DFT results

According to HSE06 hybrid DFT, a defect pair of B replacing Si and B replacing Si in 4H-SiC (4H polytype, charge -1, spin 1/2, on the hexagonal site of Si and the hexagonal site of Si, about C1 symmetry, nucleus: Si with 4 C at 1.87 to 1.90 Å, 1.87 Å from the atom with the most spin, mean of 2 alike) has a Voronoi spin population of the atom of 0.011 electrons, a s-projected spin magnetization within the atom's PAW sphere of -0.003 electrons, a Np↑ − Np↓ in the atom's PAW sphere of -0.006 electrons and an integrated d spin density inside the atomic PAW sphere of 0.011 electrons. At the r²SCAN + Boltzmann transport with a constant mean free path level, Pd₅CdP (palladium cadmium phosphide) (space group P4/mmm, no. 123) (r2SCAN structure) (remark: this method missed its lab check; the mean Hall coefficient's sign depends on the scattering that is assumed) shows a low-field ordinary Hall constant at 295 K for a field applied along the a direction (positive if hole-like) of 3.57 ×10⁻¹⁰ m³/C, a low-field ordinary RH (295 K, H ∥ c) of -0.213 ×10⁻¹⁰ m³/C and an ordinary Hall coefficient R0 in the weak-field limit at 295 K, averaged over directions (negative for electron-like carriers) of 2.31 ×10⁻¹⁰ m³/C. At the rev-vdW-DF2 level, Ti_Mo defect 4.6 Å beneath the Si-terminated hexagonal MoSi₂(10-11) surface (remark: this method missed its lab check on pure metals) shows an E_f(Ti_Mo) with respect to solid Ti and Mo of -0.35 eV. At the PBEsol ΔSCF on r²SCAN+rVV10 geometries level, a C atom (in C5H13O2Si; bonded to 2 H, C and Si) of the adsorbed product of the step N-H* + Si(nPr)(OMe)3 → N-Si(nPr)(OMe)2* + MeOH on β-Si₃N₄ (0001) with surface densities of 6.0 nm⁻² for NH₂ and 6.0 nm⁻² for NH (coverage 0.67 per nm²) (remark: not checked against measurements; the product may have lower forms) shows a core-level C 1s binding-energy shift (relative to C bonded to 2 H, C and Si in gaseous Si(nPr)(OMe)3) of -1.33 eV. According to r²SCAN+rVV10//rev-vdW-DF2, Al(CH3)3Cl adsorbed on Ru(0001) (remark: the same calculation in rev-vdW-DF2 missed its lab check; a bond is so stretched that an adsorbate may be little more than its pieces; some starts fell apart, so it may be short-lived) has a formation energy referenced to solid Al and gas-phase CH₄, HCl and H₂ of -2.28 eV. At the r²SCAN+rVV10 level, the reaction SiH4(g) + Cl* → H* + SiH3Cl(g) (exchange with a surface group; the two bonds swap partners) at a surface Si atom that is rebonded to a step on stepped Si(001)-2x1:Cl surface, SB steps, rebonded edge structure (4.73 nm² cell) shows a zero-point vibrational energy (ZPVE) correction to the barrier height, measured from the adsorbed state of -0.02 eV, a ZPE correction to the transition state energy, referenced to the separated reactants of 0.03 eV, a ZPE correction to the adsorption energy of the unreacted adsorbed state of 0.05 eV and a ΔZPE of reaction (separated reactants → separated products) of 0.04 eV. At the r2SCAN meta-GGA level, a Ga atom (bonded to 5 O; 3.85 Å from the defect) at an O vacancy (charge 0; the missing O was bonded to 3 Ga; nearest metals Ga at 1.7 Å, Ga at 1.9 Å, Ga at 3.1 Å, Ga at 3.2 Å and Ga at 3.7 Å) in am-Ga₂O₃ (remark: not checked against measurements; a learned potential made the glass; includes a lasting rearrangement of the glass; with the core hole its sign may differ) shows a Ga 1s binding energy shift without final-state effects, relative to the Ga average in the defect-free film of -0.04 eV and a Ga 1s BE shift (initial state only, same atom, defective minus pristine) of -0.11 eV. At the optB88-vdW//rev-vdW-DF2 level, the reaction Rh(acac)3(g) + 12 O2(g) → Rh(s) + 15 CO2(g) + 21/2 H2(g) (acac: acetylacetonate) (remark: this method missed its lab check, putting depositions too far uphill) shows a ZPE-uncorrected reaction energy (electronic energies only) of -45.29 eV, a Gibbs free energy of reaction at 200 °C and 1 bar partial pressure of each gas of -54.31 eV, a Gibbs free energy of reaction at 300 °C and 1 bar partial pressure of each gas of -55.82 eV and a Gibbs free energy of reaction at 400 °C and 1 bar partial pressure of each gas of -57.35 eV. At the r²SCAN+rVV10 level, single Ga atom on freestanding 1H-MoS₂ monolayer with two adjacent S vacancies in the top S layer (at the transition state for passing through) shows a distortion energy of the sheet of 4.98 eV. According to PBE0-D3(BJ)//ωB97X-D3(BJ), the reaction GaF(OH)₂(g) + e⁻ → GaF(OH)(g) + OH⁺(g) + 2e⁻ (remark: not checked against measurements) has a thermodynamic threshold (T = 0 K) of 17.08 eV. At the HISS level, Cu replacing Hf in monoclinic HfO₂ (space group P2₁/c, no. 14) (net spin 2 μB at charge -1 and 1 μB at charge -2, in a metastable form at charge -2) (remark: the spin is unsure; this method missed its lab check) shows an ε(−1/−2) − Ev of 1.94 eV and an Ec − ε(−1/−2) of 4.64 eV. According to r²SCAN+rVV10, AlN (wurtzite), Ca content 8.33% and Hf content 8.33% of cation sites ((0001) film at +2% biaxial strain, one quasi-random Al40Ca4Hf4N48 cell) has a volume per cation site of 22.91 Å³, a ratio of lattice constants c/a of 1.517, a mean u parameter of 0.3942 and a mean in-plane stress (tensile positive) of 6.9 GPa. At the optB88-vdW//rev-vdW-DF2 level, SiI₂N(C(CH₃)(NCH₃))(CH₃)* → Me-amd* + SiI₂* on Si-terminated IrSi(011) (b < a < c) (Me-amd: N,N'-dimethylacetamidinate) (remark: not checked against measurements) shows a ΔE of reaction with adsorbates at infinite separation of -0.34 eV. At the HSE06-D3(BJ)//r²SCAN+rVV10 level, the reaction O-H* + Hf(NMe2)4 → O-Hf(NMe2)3* + HNMe2 (Hf(NMe2)4 = tetrakis(dimethylamido)hafnium) at a full inhibitor layer of aniline (bound by aniline + OH* → C6H6N* + H2O; 2.7 per nm²), less one molecule per cell, on amorphous MoO3 with 4.1 OH per nm² (a model of molybdenum's native oxide) (1.46 nm² cell) (remark: not checked against measurements; from a constrained structure, not a true saddle; one patch of a glass that a learned potential made; the true top may be higher) shows an energy of the transition state with respect to the separated reactants of -1.24 eV and an activation energy Ea referenced to the adsorbed state of 0.68 eV. At the r²SCAN-D4//PBE0-D3(BJ) level, the gas-phase reaction B(SiMe3)Cl2 → BCl2 + SiMe3 (remark: not checked against measurements) shows a reaction enthalpy for bond cleavage at 298 K of 340.5 kJ/mol. According to LC-ωPBE-D3(BJ)/SMD//B3LYP-D4, Si–C scission (cluster: SiF₃-CH₃, model for: low-k OSG, etchant: aq. HF₂⁻) (2 further explicit waters, etchant at 1 mol/L, associative path) (remark: this method missed its lab check; in ωB97M-V/SMD it lies below a neighboring minimum, so is no barrier from that side) has a free energy of the second transition state (Si–F bond formation and hydrogen transfer) with respect to the isolated reactants at 25 °C of 46.0 kJ/mol. According to r2SCAN meta-GGA, an O atom (bonded to 2 In and 2 Ga; 3.96 Å from the defect) at interstitial H (charge +1; as a hydroxyl; nearest metals Ga at 2.4 Å, In at 2.5 Å, In at 2.7 Å, In at 2.9 Å and In at 3.0 Å) in am-InGaZnO₄ (remark: such values missed their lab check; a learned potential made the glass) has a NQCC C_Q for ¹⁷O of 2.04 MHz and an asymmetry parameter η of the electric field gradient tensor of 0.38. At the ωB97M-V//ωB97X-D3(BJ) level, gaseous SnF4(OMe2) (name: (dimethyl ether)tetrafluorotin) shows an O 2p contribution to the orbital from which the electron is removed in vertical ionisation of 62 %, a H 1s contribution to the orbital from which the electron is removed in vertical ionisation of 20 %, a C 2p contribution to the orbital from which the electron is removed in vertical ionisation of 10 %, a F 2p contribution to the orbital from which the electron is removed in vertical ionisation of 5 % and an RMS radius of the vertically ionized orbital of 1.5 Å. According to rev-vdW-DF2, Ru(dmbd)(CO) adsorbed on Ru/Si-terminated CsCl-type RuSi(110) (dmbd: 2,3-dimethylbutadiene) has an adsorbate net charge from Bader charge analysis of -0.26 e, a ΔΦ upon adsorption (1 adsorbate per 0.97 nm²) of -0.95 eV and a highest harmonic wavenumber of the adsorbate of 3089 cm⁻¹. At the HISS level, oxygen vacancy (V_O) close to the interface between amorphous SiO₂ and amorphous InGaZnO₄ (model 2) (4.4 Å into the amorphous SiO2 from interface 2, at a site bonded to 2 Si) (remark: one site in one model; the same calculation in HSE06 missed its lab check) shows a spacing of the (q/q−1) and (q+1/q) charge transition levels, U_eff = ε(q/q−1) − ε(q+1/q), at q = +1 of -2.22 eV. According to HSE06 hybrid DFT, oxygen vacancy near the a-ZrO₂/a-Al₂O₃ interface (1.7 Å into the amorphous ZrO2 from interface 2, at a site bonded to 1 Al + 2 Zr, Fermi level at the VBM of amorphous ZrO2, against O2 molecules) (remark: one site in one model; includes a wider rearrangement of the stack; the carrier is trapped on other atoms nearby; not converged with the cell's size; not checked against measurements) has a defect formation energy E_f for q = +1 of 1.79 eV. At the transition-state theory on ωB97M-V//r²SCAN+rVV10 level, the ligand transfer F* + Si(CH3)4 → CH3* + SiF(CH3)3, which hands CH3 to a top Mg atom (originally bonded to 5 F) on MgF2(110) (1.58 nm² cell) (remark: r2SCAN+rVV10 missed its lab check on barriers) shows a log10 of the first-order rate constant in s⁻¹ for reaction of the adsorbed reactant at 150 °C of -16.6, a log10 of the first-order rate constant in s⁻¹ for reaction of the adsorbed reactant at 250 °C of -10.9 and a log10 of the first-order rate constant in s⁻¹ for reaction of the adsorbed reactant at 350 °C of -7.0. According to ωB97M(2) with measured sublimation enthalpies, the net deposition reaction Co(CH₂CHCH₂)(CO)₃ (g) + 1⁄2 H₂ (g) -> Co (s) + 3⁄2 C₂H₄ (g) + 3 CO (g) (remark: the same calculation in ωB97M-V missed its lab check) has a reaction enthalpy ΔH at T = 298 K of 3.97 eV. According to DFT (PBEsol), wurtzite AlN with Mg on 8.33% of the cation sites and Ge on 8.33% of the cation sites (stress-free, one quasi-random Al40Mg4Ge4N48 cell) has a static dielectric tensor component ε11 = ε22 at constant strain (3 ∥ c) of 8.54 and a static k value along c at fixed strain of 10.06.